OH(ads) on clean Mo(110), adsorbed without dissociation, 0.89/nm²; vdW-DF2; minimum O-Mo distance between adsorbate O and surface Mo: 2.19 angstrom